Simulation summary

crystal; system; method; remark; thermodynamic threshold energy at 0 K [eV]
gas-phase electron–Ge(SiCl3)Cl3 collision process yielding the Ge(SiCl3)Cl2⁺ fragment ion, a neutral Cl atom and 2 free electrons; -; PBE0-D3(BJ)//ωB97X-D3(BJ); not checked against measurements; 11.54
Cl atom elimination upon electron attachment to isolated GaCl3(NH3) yielding GaCl2(NH3)⁻ as fragments held weakly together; -; CCSD(T)//ωB97X-D3(BJ); not checked against measurements; 2.11
gas-phase negative ion formation via e⁻ + NiCl(NH2) → Ni(NH2) + Cl⁻; -; PBE0-D3(BJ)//ωB97X-D3(BJ); not checked against measurements; 0.76
gas-phase electron–TeOF4 collision process yielding the TeOF3⁺ fragment ion, a neutral F atom and 2 free electrons; -; PBE0-D3(BJ)//ωB97X-D3(BJ); "not checked against measurements; a ground state's spin is unsure"; 13.94
gas-phase dissociative electron attachment e⁻ + SnMe2(tBu) → SnMe2 + tBu⁻; -; B2GP-PLYP-D3(BJ)//ωB97X-D3(BJ); not checked against measurements; 1.42
gas-phase dissociative electron attachment e⁻ + Ru(PhEt)(chd) → Ru(PhEt)⁻ + chd; PhEt: ethylbenzene, chd: 1,3-cyclohexadiene; PBE0-D3(BJ)//ωB97X-D3(BJ); not checked against measurements; 3.14
gas-phase dissociative electron attachment e⁻ + Mo(CO)(CNMe) → Mo(CO) + CNMe⁻ (as loosely held pieces); CNMe: methyl isocyanide; B2GP-PLYP-D3(BJ)//ωB97X-D3(BJ); "not checked against measurements; a ground state's spin is unsure"; 2.30
the gas-phase dissociative ionization e⁻ + Si(SiMe3)F3 → Si(SiMe3)F2 + F⁺ + 2 e⁻; -; r²SCAN-D4//ωB97X-D3(BJ); not checked against measurements; 24.22
gas-phase dissociative ionization e⁻ + n-C3F7OCF=CF2 → CF2CFOCF2CF2 + CF3⁺ + 2 e⁻; parent molecule: perfluoro(propyl vinyl ether); r²SCAN-D4//ωB97X-D3(BJ); -; 12.71
gas-phase SO2F⁺ production via e⁻ + FSO3H → SO2F⁺ + OH + 2e⁻; parent molecule: fluorosulfonic acid; r²SCAN-D4//ωB97X-D3(BJ); not checked against measurements; 14.36
the gas-phase dissociative electron attachment e⁻ + FeCpCl → FeCl + Cp⁻; -; B2GP-PLYP-D3(BJ)//ωB97X-D3(BJ); "not checked against measurements; a ground state's spin is unsure"; 1.94
dissociative attachment process e + ReO2F → O + ReOF⁻ in the gas phase; -; r²SCAN-D4//ωB97X-D3(BJ); not checked against measurements; 5.07
gas-phase electron–ScO(OH) collision process yielding the Sc(OH)⁺ fragment ion, a neutral O atom and 2 free electrons; -; CCSD(T)//ωB97X-D3(BJ); "not checked against measurements; a large triples correction"; 13.11
gas-phase dissociative electron attachment e⁻ + MeSO3H → CH2SO2OH + H⁻; parent molecule: methanesulfonic acid; B2GP-PLYP-D3(BJ)//ωB97X-D3(BJ); not checked against measurements; 3.87
gas-phase dissociative ionization e⁻ + GaMe(OiPr) → GaMe⁺ + OiPr + 2 e⁻; -; PBE0-D3(BJ)//ωB97X-D3(BJ); not checked against measurements; 10.03
the gas-phase dissociative ionization e⁻ + 1-C6H12 → CH2CHCH2CH2CH2 + CH3⁺ + 2 e⁻; parent molecule: 1-hexene; CCSD(T)//ωB97X-D3(BJ); -; 13.57
gas-phase ion-pair formation e⁻ + ReO2(NMe2) → ReO(NMe2)⁺ + O⁻ + e⁻; -; CCSD(T)//ωB97X-D3(BJ); "not checked against measurements; some of this molecule's thresholds have a large triples correction"; 13.29
the gas-phase dissociative ionization e⁻ + InHF2 → InF2 + H⁺ + 2 e⁻; -; ωB97M-V//ωB97X-D3(BJ); not checked against measurements; 16.39
gas-phase ion-pair formation e⁻ + Si(vinyl)F2 → SiF2⁻ + C2H3⁺ + e⁻; -; PBE0-D3(BJ)//ωB97X-D3(BJ); not checked against measurements; 10.47
gas-phase negative ion formation via e⁻ + GeF2Cl2 → GeF2Cl + Cl⁻; -; CCSD(T)//ωB97X-D3(BJ); not checked against measurements; 0.48
the gas-phase dissociative electron attachment e⁻ + ZnCl(NEtMe) → Zn(NEtMe)⁻ + Cl; -; CCSD(T)//ωB97X-D3(BJ); not checked against measurements; 3.32
dissociative attachment process e + RuOCl2 → O + RuCl2⁻ in the gas phase; -; PBE0-D3(BJ)//ωB97X-D3(BJ); "not checked against measurements; a ground state's spin is unsure"; 1.57
gas-phase dissociative ionization e⁻ + BMe(PH3) → BMe + PH3⁺ + 2 e⁻; -; PBE0-D3(BJ)//ωB97X-D3(BJ); "not checked against measurements; a ground state's spin is unsure"; 10.39
gas-phase dissociative ionization e⁻ + BMe2(SiCl3) → BMe(SiCl3)⁺ + CH3 + 2 e⁻; -; ωB97M-V//ωB97X-D3(BJ); not checked against measurements; 11.29
gas-phase ion-pair dissociation e⁻ + GeClBr3 → GeClBr2⁺ + Br⁻ + e⁻; -; B2GP-PLYP-D3(BJ)//ωB97X-D3(BJ); not checked against measurements; 8.06
the gas-phase dissociative ionization e⁻ + Ru(C4H6)(CO) → Ru(C4H6)⁺ + CO + 2 e⁻; ligand: butadiene; CCSD(T)//ωB97X-D3(BJ); "not checked against measurements; some of this molecule's thresholds have a large triples correction"; 8.69
gas-phase dissociative ionization e⁻ + SiCl(OMe)3 → SiCl(OMe)2 + OCH3⁺ (rearranged) + 2 e⁻; -; B2GP-PLYP-D3(BJ)//ωB97X-D3(BJ); not checked against measurements; 12.40
the gas-phase ion-pair formation e⁻ + Ru(CO)4(OH2) → Ru(CO)3(OH2)⁻ (as loosely held pieces) + CO⁺ + e⁻; -; PBE0-D3(BJ)//ωB97X-D3(BJ); not checked against measurements; 13.87
gas-phase dissociative ionization e⁻ + GaMe2(NHMe) → GaMe(NHMe) + CH3⁺ + 2 e⁻; -; CCSD(T)//ωB97X-D3(BJ); not checked against measurements; 13.11
the gas-phase dissociative electron attachment e⁻ + C6F14 → n-C4F9 + C2F5⁻; parent molecule: perfluorohexane; ωB97M-V//ωB97X-D3(BJ); not checked against measurements; 1.78
gas-phase dissociative ionization e⁻ + RhMeCl2 → RhCl2⁺ + CH3 + 2 e⁻; -; r²SCAN-D4//ωB97X-D3(BJ); "not checked against measurements; a ground state's spin is unsure"; 11.79
the gas-phase dissociative ionization e⁻ + BMe2(OSiH3) → BMe2⁺ + SiH3O + 2 e⁻; -; B2GP-PLYP-D3(BJ)//ωB97X-D3(BJ); not checked against measurements; 12.42